Simulation summary

B2Co2O5 (C2), double counting: following, kelvin: 600 by PBEsol+DMFT at 600 K, paramagnetic => Eg (DMFT, paramagnetic) 4.8 eV, largest dynamically screened local magnetic moment along a single axis in the paramagnetic phase (DMFT) 2.9 μB, largest single-axis instantaneous local moment from dynamical mean-field theory 2.90 μB